Al$_3$Ca$_2$Cu$_7$ (P2/m), aluminum-site indium (InAl) (next to 2 Al and 6 Cu), site fraction 1/6 by PBEsol => substitution energy E$_{sub}$ 0.4 eV
Sr3CoIrO6 (R-3c), Nb substituting for Ir, 1 in 4 by r²SCAN+rVV10 => N(E) within ~0.4 eV of E$_F$ 0.294 states/eV per atom, DOS spin polarization near E$_F$ -80.14 %, net magnetic moment of the simulation cell (spin only) 14 μ_B, largest on-site spin moment 2.724 μ_B
C$_3$N (Cmmm), nitrogen-site sulfur (SN), x_S = 6.25% by LDA (remark: doubtful: the moment doesn't fit the electron count, so bands are partly filled on this k-mesh) => net magnetic moment of the simulation cell (spin only) 0.873 μ_B, largest on-site spin moment 0.489 μ_B
aluminium monoxycarbide (I$\bar{4}$2d) by LAK => electron band mass 0.39 m0
CuGa$_2$LaZn (I$\bar{4}$m2) by r2SCAN => N(E) within ~0.4 eV of E$_F$ 0.400 states/eV per atom
Au$_2$BaS$_4$Sn(010) surface (I222), 7.7 Å slab by PBEsol => conduction band minimum below the vacuum level 4.1 eV
GePdTi(11$\bar{2}$0) surface (P6$_3$mc), 8.4 Å slab by v2-sregTM => work function 4.4 eV
SnGe4Se3Te2 (Cm), neutral Se vacancy (site 1 of 3), 30-atom cell, from the pure elements by AM05 (remark: doubtful: it includes the strain energy of another functional's geometry) => E$_{form}$ 2.2 eV
EuMg$_2$Sb$_2$ (P$\bar{3}$m1) by PBEsol+U => N(E) within ~0.4 eV of E$_F$ 0.036 states/eV per atom, DOS spin polarization near E$_F$ 57.35 %, largest on-site spin moment 6.746 μ_B
BGa$_3$InP$_5$ (R3m) by PET-MAD-S 1.6+D3(BJ) (machine-learned potential) => E$_{form}$ -0.3 eV/atom
Ge$_2$Ir (C2/m), neutral germanium vacancy (VGe) (site 3 of 3), 36-atom simulation cell by SCAN+rVV10 => N(E) within ~0.4 eV of E$_F$ 0.389 states/eV per atom
Sb$_3$SnTe$_4$Y$_8$ (R$\bar{3}$m) by r²SCAN+rVV10 => N(E) within ~0.4 eV of E$_F$ 0.341 states/eV per atom
VPd6Cu5 (Cmmm), (010) surface, 17.5 Å film by HSE06 => calculated bandgap energy 0.0 eV
CdO$_6$Zn$_5$ (Cm), neutral zinc vacancy (VZn) (site 2 of 5), 24-atom simulation cell, with respect to the elemental phases by MACE-MPA-0 (machine-learned potential) => E$_{form}$ 4.8 eV
Mg$_2$RhZr(110) surface (P4mm), 4.6 Å slab by PBEsol => work function 3.8 eV
Ge$_2$Ni$_4$Sc$_3$Si$_2$ (Immm) by r2SCAN => N(E) within ~0.4 eV of E$_F$ 0.477 states/eV per atom
Ag$_3$Au$_4$Cd$_2$ (C2/m) by SevenNet-l3i5 (machine-learned potential) => atomic volume 19 Å^3/atom
α-spodumene (AlLiO$_6$Si$_2$) by HISS => calculated minimum direct band gap 8.829 eV
Bi$_2$Li$_3$Sm (P$\bar{3}$m1) by PBEsol => magnetic moment per atom 0.9 μB per atom
antifluorite dilithium sulfide(110) surface (Fm$\bar{3}$m), 4.0 Å slab by vdW-DF => calculated minimum direct band gap 3.756 eV
4H-SiC (P63mc), Zn substituting for Si (site 2 of 2), 1 in 16 by LDA (remark: doubtful) => net magnetic moment of the simulation cell (spin only) 0.153 μ_B, largest on-site spin moment 0.017 μ_B
L12 TaCo3 (Pm-3m), Sb substituting for Ta, 25% Sb by r²SCAN+rVV10+SOC => N(E) within ~0.4 eV of E$_F$ 0.864 states/eV per atom
Ba$_2$Rh(11$\bar{2}$0) surface (P$\bar{3}$m1), 4.4 Å slab by PBEsol => surface energy 0.3 J/m²
P$_2$Ru$_2$Sc (I4/mmm), neutral scandium vacancy (VSc), 25-atom simulation cell by HSE06 => N(E) within ~0.4 eV of E$_F$ 0.281 states/eV per atom
WV2IrO8 (Imm2), neutral V vacancy (site 1 of 2), 36-atom cell by r2SCAN => average nearest-neighbor outward relaxation at the defect site 0.207 angstrom, max. displacement of host atoms 0.298 angstrom
AgAuNa$_2$Te$_2$ (P$\bar{6}$m2) by HSE06 => N(E) within ~0.2 eV of E$_F$ 0.017 states/eV per atom
As$_4$O$_3$S (P1) by HSE06+D3(BJ) => atomic volume 18 Å^3/atom
half-Heusler GePdZr(110) surface, 10.8 Å slab by LAK (remark: doubtful: it includes the strain energy of another functional's geometry) => surface energy 1.8 J/m²
VMo2NbSe8 (P-6m2), neutral Se vacancy (site 1 of 4), 36-atom cell, from the pure elements by HSE06 (remark: doubtful: it includes the strain energy of another functional's geometry) => E$_{form}$ 3.3 eV
FeNi$_2$Pt$_2$(11$\bar{2}$0) surface (R3m), 8.0 Å slab by optB88-vdW => work function 4.7 eV
cubic barium calcium tungsten oxide(110) surface, 5.9 Å slab by r2SCAN => conduction band minimum below the vacuum level 1.9 eV
AuCu$_5$ (P$\bar{6}$2m), neutral copper vacancy (VCu) (next to 3 Au and 9 Cu), supercell size: 36 atoms, chemical potential limit: Cu-rich by r2SCAN (remark: doubtful) => E$_{form}$ 0.7 eV